Task: estimate the LDA result for ordered Ga$_{0.5}$Al$_{0.5}$P$_{0.5}$As$_{0.5}$ (Pmm2, #25).
Answer: volume 21.2 Å³ per atom

As measured, unstrained SiC (3C, F-43m) has a smallest direct gap of 6.0 eV (298 K).
Task: estimate the r²SCAN result for 21H-silicon carbide (biaxial ε$_∥$ = +1%, (0001) plane).
Answer: computed smallest direct gap 3.119 eV

Q: What does r²SCAN give for AgCuAl2S4 (I-42m) (+0.5% biaxial strain in the (001) plane)?
A: The electron effective mass is 0.25 electron masses.

Q: What does r²SCAN+D3(BJ)-ATM give for Ba$_2$YAuO$_6$ (Fm$\bar{3}$m, #225)?
A: The volume is 14.7 Å³ per atom.

Q: What does HSE06 give for CsRbMgI4 (No. 63)?
A: The computed band gap is 3.57 eV.

Task: estimate the PET-MAD-S 1.6 (machine-learned potential) result for Ag$_5$Cu$_3$ (I4mm, #107).
Answer: volume 15.2 Å³ per atom

Task: estimate the r²SCAN+D3(BJ) result for Zr$_2$PtS$_6$ (P$\bar{3}$m1, #164).
Answer: elastic constant C13 12.84 GPa, elastic constant C33 37.93 GPa, elastic constant C44 13.68 GPa and Poisson's ratio (Hill average) 0.218

Task: estimate the r²SCAN result for La2C2As4ClF (Pm) (at 2 GPa) (remark: doubtful: the cell's symmetry or starting geometry may have kept it from a lower structure).
Answer: volume 20.4 Å³ per atom

Task: estimate the DSH result for ordered Hf$_{0.25}$Zr$_{0.5}$Ti$_{0.25}$O$_2$ (C222, #21) (biaxial ε$_∥$ = +1.5%, (010) plane).
Answer: computed band gap 5.64 eV

Task: estimate the rMS-RPBEl result for MgMnCoPt (F$\bar{4}$3m, #216).
Answer: volume 14.1 Å³ per atom

Q: What does HSE06 give for Ge$_3$Se$_2$S (Amm2, #38) (biaxial ε$_∥$ = -0.8%, (001) plane)?
A: The computed band gap is 0.00 eV.

Task: estimate the N12-SX result for Tl$_2$CdTe$_2$ (P2$_1$/m, #11).
Answer: computed smallest direct gap 0.500 eV

Task: estimate the PBEsol result for CoPtFe$_6$ (P$\bar{6}$m2, #187) (remark: not the ground state).
Answer: formation energy 0.11 eV per atom

Task: estimate the PBEsol result for Ag$_2$CaSiS$_4$ (Pmn2$_1$, #31).
Answer: volume 22.3 Å³ per atom

Q: What does MACE-MPA-0 (machine-learned potential) give for Hg$_2$ZnTe$_3$ (I4/mmm, #139)?
A: The bulk modulus is 42 GPa.

Q: What does MACE-MPA-0 (machine-learned potential) give for Pb$_3$Si (Pmma, #51)?
A: The formation energy is 0.36 eV per atom.

Task: estimate the MS0 result for MgAgAlSe$_3$ (Cm, #8) (uniaxial strain ∥ [010]: -1%).
Answer: hole mass (harmonic mean over directions) 0.959 m_e

Q: What does evGW@r²SCAN give for KTlCl$_4$ (I4$_1$/a, #88) (ε$_{biax}$ = +4.5% in the (100) plane, all other strains zero)?
A: The computed smallest direct gap is 6.246 eV.

Task: estimate the MACE-MPA-0 (machine-learned potential) result for ordered La$_2$Hf$_{0.5}$Zr$_{0.5}$O$_5$ (Amm2, #38).
Answer: formation energy -3.62 eV per atom

Q: What does PET-MAD-S 1.6 (machine-learned potential) give for ordered Mg$_{0.4}$Hg$_{0.4}$Zn$_{0.2}$Se (Imm2, #44)?
A: The bulk modulus is 49 GPa.

Task: estimate the BEEF-vdW result for PdTl2F6 (P-3m1).
Answer: volume 18.6 Å³ per atom

Q: What does N12-SX give for KNaNpCl$_6$ (Cm, #8)?
A: The computed band gap is 3.69 eV.

Q: What does WC give for ZnNiO$_2$ (R3m, #160) (ferromagnetic alignment)?
A: The density of states within about 0.4 eV of the Fermi level is 0.498 states/eV per atom, the spin polarisation near the Fermi level is -82.42 % and the largest spin moment on one atom is 1.553 μB.

Task: estimate the rev-vdW-DF2 result for H8TiN2F6 (P-3m1) (at 1 GPa).
Answer: computed smallest direct gap 4.834 eV